DFT results

Formula & Symmetry & System & Functional & Remark & Result \\
\hline
NbPd9Al2 & P4/mmm & Au substituting for Pd (site 2 of 4), 1 in 36 & GAM & doubtful & mean density of states in a window of roughly ±0.4 eV centred on E_F 0.366 states/eV per atom \\
AgGe4Ni3Y2 & C222 & Si on the Ge site (Si_{Ge}) (site 2 of 3), site fraction 1/12 & HSEsol & - & mean density of states in a window of roughly ±0.4 eV centred on E_F 0.327 states/eV per atom \\
AsLa2O2PPdPt & Pmm2 & - & DFT-PBEsol & - & mean density of states in a window of roughly ±0.4 eV centred on E_F 0.414 states/eV per atom; La2Pd2PAsO2–La2Pt2PAsO2 mixing energy (P4mm endmembers as reference) -9.329 meV/atom \\
Hf3ZrC2N2 & P4mm & - & r²SCAN+rVV10 & doubtful: the k-mesh, or the interpolation on it, may be too coarse & mean density of states in a window of roughly ±0.4 eV centred on E_F 0.179 states/eV per atom \\
ScSe7Y4 & Cm & - & DFT (LDA) & - & mean density of states in a window of roughly ±0.4 eV centred on E_F 0.244 states/eV per atom \\
Ni5Ta & F-43m & Cu on the Ni site (Cu_{Ni}) (16-fold site), site fraction 1/20 & PBEsol+SOC & - & mean density of states in a window of roughly ±0.4 eV centred on E_F 0.812 states/eV per atom \\
AuNi4Zn3 & Pmma & - & OFR2 & - & mean density of states in a window of roughly ±0.4 eV centred on E_F 0.621 states/eV per atom \\
CuO4Ru & Pnc2 & - & r²SCAN+rVV10 & - & mean density of states in a window of roughly ±0.4 eV centred on E_F 0.550 states/eV per atom \\